Simulation summary

compound	space group	functional	remark	energy relative to the fluorite phase [meV per atom]
anatase HfO2	I41/amd	LDA (VWN)	doubtful: it includes the strain energy of another functional's geometry	11.79
monoclinic ZrO2	P21/c	rigid-ion Morse (force field)	-	-12.63
tetragonal Ce1 O2	P42/mnm	PBE+D3(BJ)	-	176.2